Simulation summary

Task: estimate the Boltzmann equation in PET-OMat, on a structure that the potential relaxed and DFT didn't result for trigonal Ca2MnO3 [P-3m1, no. 164] (temperature: 300).
Answer: share of the lattice thermal conductivity that is tunnelling between modes at 300 K by the Boltzmann equation in a learned potential 5.70 %, share of the heat-carrying phonons' scattering that is by four-phonon collisions at 300 K by the Boltzmann equation in a learned potential 12.0 %, free path beyond which half of the heat is carried at 300 K by the Boltzmann equation in a learned potential 9.4 nm, lattice thermal conductivity along a at 300 K by the Boltzmann equation in a learned potential 7.64 W/(m K), lattice thermal conductivity along b at 300 K by the Boltzmann equation in a learned potential 7.64 W/(m K) and lattice thermal conductivity along c at 300 K by the Boltzmann equation in a learned potential 5.90 W/(m K)

Task: estimate the Boltzmann equation in PET-MAD, on a structure that the potential relaxed and DFT didn't result for orthorhombic magnesium silicon nitride (MgSiN2) [Pna21, no. 33] (temperature: 300).
Answer: share of the lattice thermal conductivity that is tunnelling between modes at 300 K by the Boltzmann equation in a learned potential 0.69 %, share of the heat-carrying phonons' scattering that is by four-phonon collisions at 300 K by the Boltzmann equation in a learned potential 2.2 %, free path beyond which half of the heat is carried at 300 K by the Boltzmann equation in a learned potential 178.5 nm, lattice thermal conductivity along a at 300 K by the Boltzmann equation in a learned potential 46.47 W/(m K), lattice thermal conductivity along b at 300 K by the Boltzmann equation in a learned potential 49.62 W/(m K) and lattice thermal conductivity along c at 300 K by the Boltzmann equation in a learned potential 49.44 W/(m K)

Q: What does Boltzmann equation in PET-MAD, on a structure that the potential relaxed and DFT didn't give for tetragonal Ca2BeN2 [I4/mmm, no. 139] (temperature: 300)?
A: The share of the lattice thermal conductivity that is tunnelling between modes at 300 K by the Boltzmann equation in a learned potential is 1.22 %, the share of the heat-carrying phonons' scattering that is by four-phonon collisions at 300 K by the Boltzmann equation in a learned potential is 9.3 %, the free path beyond which half of the heat is carried at 300 K by the Boltzmann equation in a learned potential is 25.9 nm, the lattice thermal conductivity along a at 300 K by the Boltzmann equation in a learned potential is 15.27 W/(m K), the lattice thermal conductivity along b at 300 K by the Boltzmann equation in a learned potential is 15.27 W/(m K) and the lattice thermal conductivity along c at 300 K by the Boltzmann equation in a learned potential is 12.27 W/(m K).

Q: What does Boltzmann equation in PET-MAD, on a structure that the potential relaxed and DFT didn't give for trigonal actinium(III) oxide (Ac2O3) [P-3m1, no. 164] (temperature: 300)?
A: The share of the lattice thermal conductivity that is tunnelling between modes at 300 K by the Boltzmann equation in a learned potential is 2.59 %, the share of the heat-carrying phonons' scattering that is by four-phonon collisions at 300 K by the Boltzmann equation in a learned potential is 12.7 %, the free path beyond which half of the heat is carried at 300 K by the Boltzmann equation in a learned potential is 22.6 nm, the lattice thermal conductivity along a at 300 K by the Boltzmann equation in a learned potential is 6.52 W/(m K), the lattice thermal conductivity along b at 300 K by the Boltzmann equation in a learned potential is 6.52 W/(m K) and the lattice thermal conductivity along c at 300 K by the Boltzmann equation in a learned potential is 4.57 W/(m K).